SrSnO3(010) (Pnma) deposited on KZnF3(100) (Pm-3m) by r2SCAN+rVV10 → work of separation 2.19 J m⁻², minimum distance across the interface d_min 1.93 Å, interfacial dipole -1.41 eV
TiSi2/ZnS(001) by r²SCAN → interfacial energy σ 0.864 J m⁻²
C(110) (Fd-3m) contacted by NbAs2(20-1) (C2/m) by r2SCAN+rVV10 with HSE06 band edges (remark: this method failed a lab check: a barrier's change between two metals on one substrate) → electron Schottky barrier 4.00 eV, hole Schottky barrier 1.30 eV
a-Al2O3 with a Ru3Pt overlayer by r2SCAN with HSE06 band edges (remark: a learned potential made the glass; doubtful) → hole Schottky barrier 3.49 eV
NdAlO3(10-14) (R-3c) on top of LaAlO3(11-20) (R-3c) by r2SCAN+rVV10 with HSE06 band edges (remark: 4f levels left out) → valence-band offset (NdAlO3 minus LaAlO3) 0.0985 eV, conduction-band offset (NdAlO3 minus LaAlO3) 0.531 eV
HfO2(110) (Fm-3m) deposited on SiB3(010) (Imma) by r2SCAN+rVV10 → work of separation 1.51 J m⁻², minimum distance across the interface d_min 1.74 Å, interfacial dipole -2.13 eV
NaCl(100) (Fm-3m) on top of RbYS2(11-20) (R-3m), fit 2 by r2SCAN+rVV10 with HSE06 band edges → valence-band offset (NaCl minus RbYS2) -2.39 eV, conduction-band offset (NaCl minus RbYS2) 1.07 eV
junction between InAlAs (In content 75%) and InGaSb (In content 31.25%), coherently strained to (001)-oriented AlAs0.25Sb0.75 by HSE06 with spin–orbit coupling → conduction-band offset (In0.3125Ga0.6875Sb minus In0.75Al0.25As) 0.524 eV, valence-band offset (In0.75Al0.25As minus In0.3125Ga0.6875Sb) -0.897 eV, calculated energy gap of In0.75Al0.25As 0.756 eV, calculated energy gap of In0.3125Ga0.6875Sb 0.383 eV
Tl2BeIn4F8 (P-4n2) by HSE → calculated Eg^dir 2.47 eV, calculated electronic band gap Eg with SOC included 2.15 eV
PbHfO4 (Pnc2) by r²SCAN → magnetization M 0.00 Bohr magnetons per atom
β-Al0.25Ga1.75O3/β-Al1.25Ga0.75O3 on β-Al1.25Ga0.75O3(001) by a dielectric-dependent hybrid with spin–orbit coupling (remark: this method failed a lab check: barrier for holes) → valence-band offset (β-Al0.25Ga1.75O3 minus β-Al1.25Ga0.75O3) 0.173 eV
P63/mmc MnAs(10-10) on Fm-3m MgO(100) by r2SCAN+rVV10 with HSE06 band edges (remark: this method failed a lab check: a barrier's change between two metals on one substrate) → electron Schottky barrier 4.85 eV, hole Schottky barrier 1.84 eV
MoSi2(001) (I4/mmm) deposited on ScF3(110) (Pm-3m) by r2SCAN+rVV10 (remark: this method failed a lab check: work of separation) → work of separation 0.881 J m⁻²
Pt(100) (Fm-3m) deposited on Sr2Ru3O10(10-1) (C2/m) by r2SCAN+rVV10 → work of separation 2.33 J m⁻², minimum distance across the interface d_min 1.92 Å, contact potential difference 0.624 eV
Lu2Hf4Ga3N3 (Cmcm) by r²SCAN → calculated VBM–CBM gap 0.00 eV
MgAu(110) (Pm-3m) deposited on AlN(10-10) (P63mc) by r2SCAN+rVV10 (remark: this method failed a lab check: work of separation) → work of separation 1.57 J m⁻²